At the HSE06 on r²SCAN geometries level, an O atom (bonded to 2 In and 1 Zn; 3.06 Å from the defect) at interstitial H (charge -1; as H on metal; nearest metals Ga at 1.6 Å, In at 2.7 Å, Ga at 2.7 Å, Ga at 2.9 Å and Zn at 2.9 Å) in InGaZnO4 (amorphous, low density, 5.24 g/cm³) (remark: such values missed their lab check; a learned potential made the glass; usually not the lowest form at this charge) shows a ¹⁷O quadrupole coupling C_Q (eQV_zz/h) of 4.58 MHz. At the LAK on r²SCAN geometries level, an O atom (bonded to 2 Ga and 1 Zn; 3.35 Å from the defect) at an O vacancy (charge 0; the missing O was bonded to 2 In, 1 Ga and 1 Zn; nearest metals Ga at 1.6 Å, In at 1.8 Å, Zn at 2.3 Å, In at 2.7 Å and In at 3.5 Å) in amorphous In-Ga-Zn oxide (In:Ga:Zn = 5:1:6) (remark: such values missed their lab check; a learned potential made the glass) shows a ¹⁷O quadrupole coupling C_Q (eQV_zz/h) of 4.59 MHz. At the HSE06 on r²SCAN geometries level, an O atom (bonded to 1 Ga and 2 Zn at 1.80 to 2.00 Å) in a-InGaZnO (In:Ga:Zn = 1:3:2) (defect-free, quenched sample 4) (remark: such values missed their lab check; a learned potential made the glass) shows a ¹⁷O quadrupole coupling C_Q (eQV_zz/h) of 5.36 MHz.